DFT results

Calculations on Ag2Se (space group P212121) with DFT-r2SCAN yield an imaginary part of the interband dielectric function at 3 eV of 14 and an imaginary part of the interband dielectric function at 5 eV of 8.6.
Calculations on ZnV2S4 (space group Ima2) with DFT-r2SCAN yield a Pugh ratio (K/G) of 2.08, a longitudinal sound velocity of 6.28 km s⁻¹, a shear-wave speed cs of 3.40 km s⁻¹, an average sound velocity of 3.79 km s⁻¹, a Debye temperature of 431 K and a glass limit of κ_lat of 1.1 W m⁻¹ K⁻¹.
With DFT-r2SCAN, we obtain for Ni₃Au₂Sn₂ (space group R3̄m, #166) a Drude plasma frequency of 5.53 eV, a vF,rms of 6.39 ×10⁵ m/s, a bulk resistivity × electron mean free path of 10.7 ×10⁻¹⁶ Ω m², a lowest Drude plasma frequency of 4.55 eV, a plasma frequency along the direction where it is highest of 5.96 eV and a resistivity–mean free path product along the best axis of 9.43 ×10⁻¹⁶ Ω m².
Calculations on Ca₃Pt₈Ga (space group R3m, #160) with DFT-r2SCAN yield a ρ × λ (worst axis) of 20.5 ×10⁻¹⁶ Ω m².
Calculations on SbF5 (space group C2/c) with r2SCAN+rVV10 yield an elastic constant C11 of 41.3 GPa, an elastic constant C12 of 7.6 GPa, an elastic constant C13 of 18.2 GPa, an elastic constant C22 of 31.5 GPa, an elastic constant C23 of 0.9 GPa and an elastic constant C33 of 100 GPa.
With DFT-r2SCAN, we obtain for FrZnBP₂O₈ (space group P1̄, #2) a per-atom electron population of the occupied O(2p) states of 5.1 and an oxygen 2p band centre (filled states only, valence band top at zero) of -2.86 eV.
Calculations on SrMgAg₂Zn₂ (space group P3̄m1, #164) with DFT-r2SCAN yield a mean Bader charge on strontium atoms of 1.40 e, a mean Bader charge on magnesium atoms of 1.54 e, a mean Bader charge on silver atoms of -1.07 e and a mean Bader charge on zinc atoms of -0.40 e.
Calculations on Ca3Au7Si4 (space group C2/m) with DFT-r2SCAN yield a wavelength at the reflectance minimum of 700 nm and a reflectivity at the bottom of the spectral dip of 50 %.
Calculations on FrScPo2 (space group P63/mmc) with r2SCAN+rVV10 shifted to the HSE06 gap yield a refractive index for 589 nm light polarised normal to the c axis of 3.66 and a refractive index along the c axis at 589 nm of 3.32.
Calculations on Y2Au6In (space group C2/m) with DFT-r2SCAN yield a ρ × λ (worst axis) of 29.7 ×10⁻¹⁶ Ω m².
With DFT-r2SCAN, we obtain for K₃TeO₄F (space group P4̄3m, #215) a conduction-band effective mass of 0.80 mₑ.
Calculations on Tl₂BaMoCl₈ (space group P2/m, #10) with r2SCAN+U+rVV10 shifted to the HSE06 gap yield a n(0) of 2.17, a high-frequency relative permittivity of 4.69, a refractive index n (λ = 589 nm) of 1.66, a birefringence Δn at long wavelengths of 0.388, a birefringence at a wavelength of 589 nm of 0.918 and an absorption threshold for vertical transitions at α = 1 μm⁻¹ of 1.32 eV.
Calculations on VCo2Rh (space group P4/mmm) with DFT-r2SCAN yield an elastic constant C11 of 307 GPa, an elastic constant C12 of 193 GPa, an elastic constant C13 of 151 GPa, an elastic constant C33 of 274 GPa, an elastic constant C44 of 176 GPa and an elastic constant C66 of 158 GPa.
With DFT-r2SCAN, we obtain for Ru2GeSb (space group Pmc21) a V/N of 16.6 Å³/atom.
Calculations on Mo₄GaSiC₂ (space group P6̄m2, #187) with DFT-r2SCAN yield an electric field gradient (EFG) Vzz at carbon nuclei of 0.29 ×10²¹ V/m² and an asymmetry parameter η of the C EFG tensor of 0.00.
Calculations on CaY3Pd4 (space group P4/mmm) with DFT-r2SCAN yield a lightness in the CIE L*a*b* color space of 78, a redness (a*) of 5, a color parameter b* of 18 and a chroma C* of 19.
Calculations on C₁₀H₇NO₂ (space group P1̄, #2) with r2SCAN+rVV10 shifted to the HSE06 gap yield a n(0) of 2.06, a high-frequency relative permittivity of 4.25, a refractive index n (λ = 589 nm) of 2.44, a birefringence Δn at long wavelengths of 1.079, a birefringence at a wavelength of 589 nm of 1.809 and an absorption threshold for vertical transitions at α = 1 μm⁻¹ of 2.57 eV.
With DFT-r2SCAN, we obtain for WMo3 (space group Immm) a V/N of 15.7 Å³/atom.
With DFT-r2SCAN, we obtain for Ta₂Ru (space group P3̄m1, #164) an E_f of -0.33 eV/atom.
Calculations on La₅SnSe₄ (space group I4/m, #87) with r2SCAN+rVV10 yield a modulus of elasticity in shear of 36.2 GPa, a modulus of elasticity in tension of 92.2 GPa, a Poisson's ratio of 0.27, a density ρ of 6.32 g cm⁻³, a bulk modulus (K) of 68.1 GPa and an A^U of 2.2.
Calculations on TbAu₂In (space group Fm3̄m, #225) with DFT-r2SCAN yield a DOS at the Fermi level of 0.38 per eV per atom.
Calculations on HfAuSi (space group Cmcm) with DFT-r2SCAN yield a DOS at the Fermi level of 0.36 per eV per atom.
Calculations on Tl₂Y₂Te₃Se (space group P3m1, #156) with r2SCAN+rVV10 yield an electric field gradient (EFG) Vzz at selenium nuclei of -0.112 ×10²¹ V/m² and an asymmetry parameter η of the Se EFG tensor of 0.00.
Calculations on YPdBi (space group P6₃mc, #186) with DFT-r2SCAN yield an electric field gradient (EFG) Vzz at yttrium nuclei of 1.90 ×10²¹ V/m², an asymmetry parameter η of the Y EFG tensor of 0.00, an electric field gradient (EFG) Vzz at palladium nuclei of -1.96 ×10²¹ V/m², an asymmetry parameter η of the Pd EFG tensor of 0.00, a modulus of the palladium nuclear quadrupole coupling e²Qq/h of 31.3 MHz and a position of the highest-frequency peak in the palladium NQR spectrum of 9.39 MHz.